Calculated properties

With SevenNet-0 (machine-learned potential), we obtain for alpha-NaAsF₆ an enthalpy of formation of -2.3 eV atom⁻¹. Calculations on Al8Se5S3 in P3m1 with PBE+D3(BJ) yield an enthalpy of formation of -0.7 eV atom⁻¹. With DFT-PBE, we obtain for Sm₂CoNiIn in Pbam an enthalpy of formation of -0.4 eV atom⁻¹. Calculations on LiNiI₃O₉ in P1̄ with PBE+U yield an enthalpy of formation of -1.1 eV atom⁻¹. Calculations on ordered In₀.₅Al₁.₅O₃ in Cm with SevenNet-l3i5 (machine-learned potential) yield an enthalpy of formation of -2.5 eV atom⁻¹. With MACE-MPA-0 (machine-learned potential), we obtain for InGaCdO4 in R3m an enthalpy of formation of -1.7 eV atom⁻¹. With DFT-PBEsol, we obtain for K₄AgAuP₂ in Cm an enthalpy of formation of -0.4 eV atom⁻¹. Calculations on Sc₃C₂Br in P3̄m1 with DFT-r2SCAN yield an enthalpy of formation of -1.1 eV atom⁻¹. With r²SCAN+D3(BJ)-ATM, we obtain for LaAgOS in P3m1 an enthalpy of formation of -1.9 eV atom⁻¹. With DFT-PBE, we obtain for ordered Cd₀.₅Hg₀.₅S₀.₅Te₀.₅ in R3m an enthalpy of formation of -0.3 eV atom⁻¹. Calculations on LaRh₂Ge₂ in I4/mmm with DFT-PBE yield an enthalpy of formation of -0.9 eV atom⁻¹. With revPBE+D3(BJ), we obtain for InGaSbAs in Cm an enthalpy of formation of -0.1 eV atom⁻¹.